Computed values

ThZn$_{3}$Ga (I4mm) by DFT-r2SCAN => bulk elastic modulus 100 GPa
NaSn$_{2}$Te$_{3}$ (Pnma) by r2SCAN+rVV10 => bulk elastic modulus 31 GPa
stannite Cu2ZnGeSe4 (I-42m) by r2SCAN+rVV10 => bulk elastic modulus 72 GPa
Pb15TiO17 (Pmm2) by DFT-r2SCAN => bulk elastic modulus 31 GPa
Tl4PbSe3 (I4/mcm) by r2SCAN+rVV10 => bulk elastic modulus 39 GPa
ScAl2Ge (I4/mmm) by r2SCAN+rVV10 => bulk elastic modulus 94 GPa
Mg$_{3}$CuGa$_{3}$ (Imm2) by DFT-r2SCAN => bulk elastic modulus 62 GPa
Ti$_{2}$NbTl (P4/mmm) by DFT-r2SCAN => bulk elastic modulus 118 GPa
Cu$_{2}$CdSn$_{3}$S$_{8}$ (R-3m) by r2SCAN+rVV10 => bulk elastic modulus 57 GPa
MoTeSe (P-3m1) by r2SCAN+D4 => bulk elastic modulus 42 GPa
BiSb$_{7}$Te$_{12}$ (C2/m) by r2SCAN+rVV10 => bulk elastic modulus 31 GPa
Li$_{2}$GeVO$_{5}$ (P4/nmm) by DFT-r2SCAN => bulk elastic modulus 104 GPa
Y$_{5}$Nb$_{2}$O$_{12}$ (C2/m) by r2SCAN+rVV10 => bulk elastic modulus 165 GPa
La2ZnNiO6 (R-3) by DFT-r2SCAN => bulk elastic modulus 175 GPa
ScGaO$_{3}$ (C2/m) by DFT-PBEsol => bulk elastic modulus 153 GPa
MgCN$_{2}$ (R-3m) by DFT-r2SCAN => bulk elastic modulus 106 GPa